DFT results

Task: estimate the SevenNet-0 (machine-learned potential) result for w-BN(11-20) surface (7.6 Å film).
Answer: surface energy σ 2.35 J/m^2

Task: estimate the PBE+D3(BJ) result for ordered Cd0.5Zn0.5AsS3 in C2, no. 5.
Answer: volumetric mass density 4.025 g/cm³, mean nearest-neighbour distance 2.272 Å, unit-cell edge length a 6.178 Å, length of lattice vector b 10.71 Å, lattice parameter c 6.801 Å and conventional unit cell angle β 107.6 °

Task: estimate the PBE+D3(BJ) result for a 2D form of P-AuBr (2 layers).
Answer: cleavage energy 0.31 J/m^2

Task: estimate the B3LYP result for Ag substituting for Si (site 2 of 4) in SiO2 in C2 (25% Ag).
Answer: computed maximum gap around the Fermi energy 3.502 eV, computed energy gap between occupied and unoccupied states 1.584 eV, net spin magnetic moment per cell 1 μB and largest local magnetic moment (spin contribution) 0.394 μB
Measurements on undoped SiO2 (phase not stated) find a band gap of 9.0 eV (indirect).